Calculated properties

Within DFT-r2SCAN, YPd5P in P4/mmm is found to have a Fermi-level DOS projected onto Y 4d orbitals (per eV per Y atom) of 0.18, a Fermi-level DOS projected onto Pd 4d orbitals (per eV per Pd atom) of 0.19 and a Fermi-level DOS projected onto P 3p orbitals (per eV per P atom) of 0.49.
Within DFT-r2SCAN, InCuTi2 in I4/mmm, no. 139 is found to have a magnitude of the In quadrupole coupling constant of 15.5 MHz and a maximum indium nuclear quadrupole resonance (NQR) frequency of 2.58 MHz.